Task: estimate the r2SCAN+U result for AlCo3O6 (C2/m, #12).
Answer: spin polarisation of current -100 %

Task: estimate the DFT (r2SCAN) result for PdK4O4 (I4/m, #87).
Answer: spin polarisation of current -100 %